DFT results

* CoSi4 (space group P4/mmm): r2SCAN G-modulus 103 GPa, Young's modulus of elasticity 253 GPa